First-principles data

orthorhombic TaCrO2S2 (Cmmm, No. 65), fixed CrVO2S2 cell
functional: DFT (LDA)
net magnetic moment: 0.45 μB per atom

monoclinic NiScBaF7 (C2/c, No. 15)
functional: PBE+U
net magnetic moment: 0.20 μB per atom

trigonal ZnCoO2 (P3m1, No. 156), under biaxial strain of -3% in the (0001) plane
functional: DFT (LDA)
remark: not the ground state
net magnetic moment: 0.66 μB per atom

alpha-FeSO4 (Cmcm), +2.4% uniaxial strain along [100]
functional: PBE+U
net magnetic moment: 0.67 μB per atom